Crystal  Symmetry  System  Method  Remark  Result
W4Ni5P3  Amm2  -  a learned potential, on a structure that the potential relaxed and DFT didn't  -  volume by a learned potential, on a structure that it relaxed and DFT didn't 12.02 Å³ per atom; formation energy by a learned potential, on a structure that it relaxed and DFT didn't -0.194 eV per atom; energy above rivals by a learned potential, on a structure that it relaxed and DFT didn't 176 meV per atom
Ge/Si0.65625Ge0.34375 heterojunction (substrate: Si0.75Ge0.25(001))  -  -  HSE06 + SOC  -  electron barrier from the first layer into the second -0.275 eV; hole barrier from the first layer into the second 0.687 eV; computed first layer's gap 0.583 eV; computed second layer's gap 0.996 eV
R-3m MoB2(01-12) on P63mc InN(0001)A, fit 2  -  -  r²SCAN+rVV10  this method failed a lab check: work of separation  work of separation 3.10 J/m²
KMgF3 (100) [Pm-3m] on a CaHI (001) [P4/nmm] substrate  -  -  r²SCAN+rVV10 with HSE06 band edges  -  valence offset (film less substrate) -2.37 eV; conduction offset (film less substrate) 3.51 eV
Pt (111)/orthorhombic perovskite-structured LaGaO3 (120) stack  -  -  r²SCAN+rVV10  this method failed a lab check: a work of adhesion's change between two substrates  contact angle 109 degrees
Na2S (111) [Fm-3m] on a Na2Te (111) [Fm-3m] substrate  -  -  r²SCAN+rVV10 with HSE06 band edges  -  valence offset (film less substrate) -0.610 eV; conduction offset (film less substrate) 0.256 eV
Ga (111) [Cmce]/MgO (100) [Fm-3m]  -  -  r²SCAN+rVV10  -  shortest distance across 2.06 Å; interface dipole 1.58 eV
PdCoO2 (01-12) [R-3m]/Sc3InN (111) [Pm-3m]  -  -  r²SCAN+rVV10  -  work of separation 4.01 J/m²; shortest distance across 2.02 Å; contact potential 0.955 eV
Mo (100) [Im-3m]/Ta (100) [Im-3m], lattice match 4  -  -  r²SCAN+rVV10  -  work of separation 7.13 J/m²; shortest distance across 2.81 Å; contact potential -0.0818 eV
In (101) [I4/mmm]/CeO2 (111) [Fm-3m]  -  -  r²SCAN+rVV10  -  shortest distance across 2.24 Å; interface dipole -0.520 eV
GdTaO4 (010) [P2/c] on a La2O3 (0001) [P-3m1] substrate  -  -  r²SCAN+rVV10 with HSE06 band edges  4f levels left out  valence offset (film less substrate) -1.55 eV; conduction offset (film less substrate) -1.22 eV
GaAs (111)B [F-43m] on a SnSe (100) [Pnma] substrate  -  -  r²SCAN+rVV10 with HSE06 band edges  -  valence offset (film less substrate) 0.426 eV; conduction offset (film less substrate) 0.749 eV
2D heterostructure MoTe2/MoSSe  -  -  HSE06 with r²SCAN's spin-orbit shift  -  computed lower sheet's gap 1.94 eV; computed upper sheet's gap 1.37 eV
bilayer Al2Te5  -  -  r²SCAN+rVV10  this method failed a lab check: work of separation  work of separation 0.257 J/m²
TaB (010) [Cmcm]/BP (100) [F-43m]  -  -  r²SCAN+rVV10  -  shortest distance across 1.83 Å; interface dipole 0.357 eV
RhSi (100) [P213]/BaNiO3 (11-20) [P63/mmc]  -  -  r²SCAN+rVV10  -  shortest distance across 1.67 Å; interface dipole 0.276 eV
2D heterostructure MoTeS/MoSSe  -  -  r²SCAN+rVV10 with HSE06 band edges  -  electron barrier from the lower sheet into the upper -1.04 eV
Fm-3m Li2Se(111) on I4/mcm KInTe2(110), fit 2  -  -  r²SCAN+rVV10  -  work of separation 0.252 J/m²; shortest distance across 2.84 Å; interface dipole 0.155 eV
CdZnTe2 (112) [P-4m2] [zincblende (110)]/Rb2PtS2 (011) [Immm]  -  -  r²SCAN+rVV10  -  work of separation 0.389 J/m²; shortest distance across 2.50 Å; interface dipole 2.70 eV
Cu (100) [Fm-3m]/Pd7Se2 (001) [P21/c]  -  -  r²SCAN+rVV10  -  work of separation 2.91 J/m²; shortest distance across 2.47 Å; contact potential -0.309 eV
Fd-3m MgAl2O4(110) on I4mm Pb2ZrTiO6(100) [perovskite (110)], fit 2  -  -  r²SCAN+rVV10 with HSE06 band edges  -  valence offset (film less substrate) -1.18 eV
ScN (100) [Fm-3m] on a Lu2O3 (100) [Ia-3] substrate  -  -  r²SCAN+rVV10 with HSE06 band edges  -  valence offset (film less substrate) 2.22 eV; conduction offset (film less substrate) -2.58 eV
tetragonal LiCa2YHf3ZrO12  #76  -  DFT-r2SCAN  -  volume 12 Å³ per atom
Cu (100) [Fm-3m]/SrHfO3 (010) [Pnma]  -  -  r²SCAN+rVV10  this method failed a lab check: work of separation  work of separation 1.35 J/m²
inverse spinel Zn2SnO4  #91  non-spin-polarized  DFT-r2SCAN  -  volume 12 Å³ per atom
AlInP2 (001) [P-4m2] [zincblende (100)] on a BaNb2O6 (021) [C2221] substrate  -  -  r²SCAN+rVV10 with HSE06 band edges  -  valence offset (film less substrate) 3.67 eV; conduction offset (film less substrate) 1.52 eV
PrCd (111) [Pm-3m]/ZrO2 (110) [P21/c] stack  -  -  r²SCAN+rVV10 with HSE06 band edges  this method failed a lab check: a barrier's change between two metals on one substrate; 4f levels left out  electron barrier 0.854 eV; hole barrier 4.35 eV
tetragonal ErZrIr6  #123  (112)-oriented surface  DFT-r2SCAN  -  work function 4.4 eV
SnS2 (0001) [P-3m1] on a B6O (0001) [R-3m] substrate  -  -  r²SCAN+rVV10 with HSE06 band edges  -  valence offset (film less substrate) 1.06 eV; conduction offset (film less substrate) 0.543 eV
YAs–BeTe (110) interface  -  -  r²SCAN with HSE06 band edges  this method failed a lab check: a barrier's change between two contacts on one III–V crystal; this method failed a lab check: a barrier's change between two nitrides or other such compounds on Si or Ge  electron barrier 0.807 eV; hole barrier 1.60 eV
In0.75Ga0.25As/GaSb heterojunction (substrate: AlAs0.25Sb0.75(001))  -  -  HSE06 + SOC  -  electron barrier from the first layer into the second 0.935 eV; hole barrier from the first layer into the second -0.605 eV; computed first layer's gap 0.319 eV; computed second layer's gap 0.650 eV
MoO2 (101) [P42/mnm]/CaI2 (0001) [P-3m1]  -  -  r²SCAN+rVV10  this method failed a lab check: work of separation  work of separation 0.312 J/m²